First-principles data

ordered Hf0.5Ti0.5O2 in P-421m, -0.8% biaxial strain in the (001) plane by DFT (PBEsol) -> lowest optical-branch frequency at the BZ center (negative for an imaginary mode) 80.55 cm-1, average electronic part of the relative permittivity 6.180, polarization-averaged long-wavelength refractive index 2.486, optical anisotropy Δn (n_e − n_o) 0.132 [measured: Hf0.5Ti0.5O2 (orthorhombic, Pbcn): refractive index 2.08 (film, at 550 nm, as deposited, XPS Hf:Ti 0.48:0.52)]
W5Se2 in I4/mmm by HSE06+D3(BJ) -> formation energy from the elements 0.08 eV atom⁻¹
HfZrPtS3Se3 in Cm by HSE06+D3(BJ) -> onset of the high-absorption region (α ≥ 10/μm) 1.882 eV, reflectance at 589 nm 38.16 %, optical constant n at 589 nm 4.014, optical constant n at 193 nm 2.112, k at 193 nm 1.894
Lu4ZrAg5 in P4/mmm, +1.8% shear strain between [001] and [110] by SevenNet-0 (machine-learned potential) -> strain energy per atom 0.528 meV/atom, tangential stress 0.417 GPa
BaSr2Ti3O9 in P-3m1, +1.6% biaxial strain in the (0001) plane by r2SCAN meta-GGA -> lattice parameter along the a axis 5.666 Å, c 6.764 Å, theoretical density 5.300 g cm⁻³, nearest-neighbor distance averaged over all atoms 2.142 Å, minimum first-shell distance around Ba 2.814 Å, maximum first-shell Ba–neighbour separation r_max 2.833 Å
CaOF in C2/m, +3.6% biaxial strain in the (001) plane by HSE06 hybrid DFT -> average electron effective mass 0.93 m_e
C7H8S in P21, at 4 GPa by r2SCAN+D3(BJ) (remark: doubtful) -> average electron effective mass 1.15 m_e
FeCoNi4 in P21/m by r2SCAN meta-GGA -> average volume per atom 10.8 Å³ per atom